V2Se3 (space group #12), ultrathin sheet, 1 layer
functional: SOGGA
remark: doubtful: the average over energy may be far from the value at the Fermi level itself, and can even change the other way
density of states within about 0.2 eV of the Fermi level: 0.473 states/eV per atom

cotunnite HfO2 (space group Pnma), Sr substituting for Hf, 1 in 16
functional: LDA
net spin moment of the cell: 0.003 μB
largest spin moment on one atom: 0.000 μB

AlNb4C2P (space group #187), point defect Si_Al, 1 in 4
functional: r²SCAN
lattice constant a: 3.225 Å
lattice constant c: 12.51 Å
mean distance from the doped site to its 12 nearest neighbours: 3.013 Å
change in volume per atom: -0.719 %

Cu2SrO3 (space group #65), point defect F_O (3-fold site), 1 in 18
functional: SCAN+rVV10
remark: doubtful: it includes the strain energy of another functional's geometry
substitution energy: -0.99 eV

BiRhSr (space group #11)
functional: GGA-PBEsol
remark: without LO-TO splitting
highest zone-center phonon: 223 cm⁻¹

CuIrRu, thin film exposing the (101) face, about 10 Å thick, with Ag for the outermost Cu
functional: HISS
computed band gap: 0.00 eV

AlGa2LaMg (space group #119), (100)-oriented surface, 8.6 Å film
functional: r²SCAN
surface energy: 1.14 J/m²

NiIr2La2 (space group #71), (100)-oriented surface, 6.4 Å film
functional: HSE
computed band gap: 0.00 eV

ZrIrGa2 (space group Cmcm), neutral Ga-on-Ir antisite, 32-atom cell
functional: r²SCAN
density of states within about 0.4 eV of the Fermi level: 0.292 states/eV per atom

NiW9Si6 (space group #5), point defect V_Si^0 (next to 2 Si and 8 W), 32-atom cell, from the pure elements
functional: HSE
remark: doubtful: it includes the strain energy of another functional's geometry
formation energy: 1.73 eV

CuScSe2 (space group #156), (11-20)-oriented surface, 15.5 Å film
functional: r2SCAN+SOC
ionization energy: 4.96 eV

V4C3 (space group R-3m), (10-11) surface, 12.5 Å film
functional: GGA-PBEsol
density of states within about 0.2 eV of the Fermi level: 0.551 states/eV per atom

ZnCaO2 (space group #62), (001)-oriented surface, 10.7 Å film
functional: HSE
surface energy: 1.20 J/m²

Pd2P (space group Fm-3m), Pt substituting for Pd, 1 in 16
functional: r²SCAN
substitution energy: 0.10 eV

In4HgP4S (space group #160), (11-20)-oriented surface, 4.2 Å film
functional: GGA-PBEsol
ionization energy: 5.52 eV

Cu2InAlS2Se2 (space group C2), P substituting for Se, 1 in 10
functional: r²SCAN
lattice constant a: 7.814 Å
lattice constant b: 11.06 Å
lattice constant c: 5.541 Å
mean distance from the doped site to its 4 nearest neighbours: 2.311 Å
change in volume per atom: -0.516 %